Simulation summary

When the gas-phase reaction NCl3 → NCl2 + Cl is calculated with PBE0-D3(BJ) (remark: not checked against measurements), the BDE at 298 K is 135.3 kJ/mol and the reaction entropy change at 298 K, 1 bar is 141 J/(mol K).
When the gas-phase reaction ZnH(vinyl) → ZnH + vinyl is calculated with ωB97M-V//PBE0-D3(BJ) (remark: not checked against measurements), the BDE at 298 K is 339.6 kJ/mol, the free energy change ΔG for the reaction at 298 K, 1 bar is 294 kJ/mol, the free energy change ΔG for the reaction at 500 K, 1 bar is 263 kJ/mol and the free energy change ΔG for the reaction at 700 K, 1 bar is 233 kJ/mol.
When the gas-phase reaction SiMe3(nBu) → SiMe3 + nBu is calculated with ωB97M-V//PBE0-D3(BJ), the BDE at 298 K is 379.3 kJ/mol, the free energy change ΔG for the reaction at 298 K, 1 bar is 321 kJ/mol, the free energy change ΔG for the reaction at 500 K, 1 bar is 280 kJ/mol and the free energy change ΔG for the reaction at 700 K, 1 bar is 239 kJ/mol.
We ran r2SCAN-D4//PBE0-D3(BJ) on the gas-phase reaction GeH3(NEtMe) → GeH3 + NEtMe (remark: not checked against measurements) and found that its BDE at 298 K is 263.5 kJ/mol.
We ran ωB97M(2)//PBE0-D3(BJ) on the gas-phase reaction Co(C2H4)(CO)2(NO) → Co(CO)2(NO) + C2H4 (remark: this method missed its lab check; the functionals disagree widely; far from the other functionals) and found that its BDE at 298 K is 199.8 kJ/mol.
We ran r2SCAN-D4//PBE0-D3(BJ) on the gas-phase reaction AlH2(NEtMe) → AlH(NEtMe) + H (remark: not checked against measurements) and found that its BDE at 298 K is 339.2 kJ/mol.
When the gas-phase reaction ScCp2(vinyl) → ScCp2 + vinyl is calculated with PBE0-D3(BJ) (remark: not checked against measurements), the BDE at 298 K is 287.8 kJ/mol and the reaction entropy change at 298 K, 1 bar is 186 J/(mol K).
We ran ωB97M(2)//PBE0-D3(BJ) on the gas-phase reaction GeCl3(NH2) → GeCl3 + NH2 (remark: not checked against measurements) and found that its BDE at 298 K is 360.3 kJ/mol.
When the gas-phase reaction SnMe3(OH) → SnMe3 + OH is calculated with ωB97M(2)//PBE0-D3(BJ) (remark: not checked against measurements), the BDE at 298 K is 405.3 kJ/mol.
We ran ωB97M-V//PBE0-D3(BJ) on the gas-phase reaction SnH2(C2H4) → SnH2 + C2H4 (remark: not checked against measurements) and found that its BDE at 298 K is 51.0 kJ/mol, its free energy change ΔG for the reaction at 298 K, 1 bar is 11 kJ/mol, its free energy change ΔG for the reaction at 500 K, 1 bar is -16 kJ/mol and its free energy change ΔG for the reaction at 700 K, 1 bar is -42 kJ/mol.
We ran ωB97M-V//PBE0-D3(BJ) on the gas-phase reaction SiH2(PH3) → SiH2 + PH3 (remark: not checked against measurements) and found that its BDE at 298 K is 95.8 kJ/mol, its free energy change ΔG for the reaction at 298 K, 1 bar is 56 kJ/mol, its free energy change ΔG for the reaction at 500 K, 1 bar is 28 kJ/mol and its free energy change ΔG for the reaction at 700 K, 1 bar is 2 kJ/mol.
When the gas-phase reaction ZrCp2(OEt)2 → ZrCp2(OEt) + OEt is calculated with PBE0-D3(BJ) (remark: not checked against measurements), the BDE at 298 K is 372.7 kJ/mol and the reaction entropy change at 298 K, 1 bar is 216 J/(mol K).
We ran PBE0-D3(BJ) on the gas-phase reaction TiCp(OMe)3 → Ti(OMe)3 + Cp (remark: not checked against measurements) and found that its BDE at 298 K is 288.3 kJ/mol and its reaction entropy change at 298 K, 1 bar is 249 J/(mol K).
We ran ωB97M(2)//PBE0-D3(BJ) on the gas-phase reaction Zr(NMe2)4(NH2Me) → Zr(NMe2)4 + MeNH2 (remark: not checked against measurements) and found that its BDE at 298 K is 54.6 kJ/mol.
When the gas-phase reaction ZrCl3(OAc) → ZrCl3 + OAc is calculated with ωB97M-V//PBE0-D3(BJ) (remark: not checked against measurements), the BDE at 298 K is 519.7 kJ/mol, the free energy change ΔG for the reaction at 298 K, 1 bar is 468 kJ/mol, the free energy change ΔG for the reaction at 500 K, 1 bar is 432 kJ/mol and the free energy change ΔG for the reaction at 700 K, 1 bar is 396 kJ/mol.
When the gas-phase reaction Zr(NMe2)3(OPh) → Zr(NMe2)3 + OPh is calculated with CCSD(T)//PBE0-D3(BJ) (remark: not checked against measurements), the BDE at 298 K is 427.2 kJ/mol.
When the gas-phase reaction Ti(NMe2)(OH)3 → Ti(NMe2)(OH)2 + OH is calculated with ωB97M(2)//PBE0-D3(BJ) (remark: not checked against measurements), the BDE at 298 K is 446.6 kJ/mol.
When the gas-phase reaction Ni(CO)3(NCMe) → Ni(CO)2(NCMe) + CO (NCMe: acetonitrile) is calculated with CCSD(T)//PBE0-D3(BJ), the BDE at 298 K is 119.1 kJ/mol.
When the gas-phase reaction ZrCl3(NEt2) → ZrCl3 + NEt2 is calculated with ωB97M-V//PBE0-D3(BJ) (remark: not checked against measurements), the BDE at 298 K is 371.6 kJ/mol, the free energy change ΔG for the reaction at 298 K, 1 bar is 318 kJ/mol, the free energy change ΔG for the reaction at 500 K, 1 bar is 280 kJ/mol and the free energy change ΔG for the reaction at 700 K, 1 bar is 243 kJ/mol.
When the gas-phase reaction SbCl2(NiPr2) → SbCl2 + NiPr2 is calculated with PBE0-D3(BJ) (remark: not checked against measurements), the BDE at 298 K is 223.9 kJ/mol and the reaction entropy change at 298 K, 1 bar is 198 J/(mol K).
When the gas-phase reaction MgClI → MgCl + I is calculated with ωB97M-V//PBE0-D3(BJ) (remark: not checked against measurements), the BDE at 298 K is 324.1 kJ/mol, the free energy change ΔG for the reaction at 298 K, 1 bar is 288 kJ/mol, the free energy change ΔG for the reaction at 500 K, 1 bar is 263 kJ/mol and the free energy change ΔG for the reaction at 700 K, 1 bar is 238 kJ/mol.
We ran ωB97M-V//PBE0-D3(BJ) on the gas-phase reaction SbMe2(OH) → SbMe2 + OH (remark: not checked against measurements) and found that its BDE at 298 K is 345.7 kJ/mol, its free energy change ΔG for the reaction at 298 K, 1 bar is 302 kJ/mol, its free energy change ΔG for the reaction at 500 K, 1 bar is 272 kJ/mol and its free energy change ΔG for the reaction at 700 K, 1 bar is 243 kJ/mol.
We ran PBE0-D3(BJ) on the gas-phase reaction SiPh(OMe)3 → Si(OMe)3 + Ph (remark: not checked against measurements) and found that its BDE at 298 K is 431.2 kJ/mol and its reaction entropy change at 298 K, 1 bar is 191 J/(mol K).
When the gas-phase reaction YCl2(NEt2) → YCl2 + NEt2 is calculated with r2SCAN-D4//PBE0-D3(BJ) (remark: not checked against measurements), the BDE at 298 K is 349.7 kJ/mol.
When the gas-phase reaction SiF → Si + F is calculated with CCSD(T)//PBE0-D3(BJ), the BDE at 298 K is 580.4 kJ/mol.
We ran PBE0-D3(BJ) on the gas-phase reaction Rh(allyl)(CO)3 → Rh(CO)3 + allyl (remark: not checked against measurements) and found that its BDE at 298 K is 218.2 kJ/mol and its reaction entropy change at 298 K, 1 bar is 194 J/(mol K).
When the gas-phase reaction AlMe2(OMe) → AlMe2 + OMe is calculated with r2SCAN-D4//PBE0-D3(BJ) (remark: not checked against measurements), the BDE at 298 K is 457.1 kJ/mol.
We ran PBE0-D3(BJ) on the gas-phase reaction GeH3(OiPr) → GeH3 + OiPr (remark: not checked against measurements) and found that its BDE at 298 K is 348.1 kJ/mol and its reaction entropy change at 298 K, 1 bar is 162 J/(mol K).
We ran ωB97M-V//PBE0-D3(BJ) on the gas-phase reaction Ta(NEt)Br3 → Ta(NEt)Br2 + Br and found that its BDE at 298 K is 393.1 kJ/mol, its free energy change ΔG for the reaction at 298 K, 1 bar is 349 kJ/mol, its free energy change ΔG for the reaction at 500 K, 1 bar is 318 kJ/mol and its free energy change ΔG for the reaction at 700 K, 1 bar is 287 kJ/mol.
We ran ωB97M(2)//PBE0-D3(BJ) on the gas-phase reaction Ti(nPr)Cl3 → TiCl3 + nPr and found that its BDE at 298 K is 216.9 kJ/mol.
When the gas-phase reaction GeMe2Cl2 → GeMe2Cl + Cl is calculated with ωB97M(2)//PBE0-D3(BJ), the BDE at 298 K is 420.3 kJ/mol.
When the gas-phase reaction BEtCl2 → BCl2 + Et is calculated with CCSD(T)//PBE0-D3(BJ) (remark: not checked against measurements), the BDE at 298 K is 426.7 kJ/mol.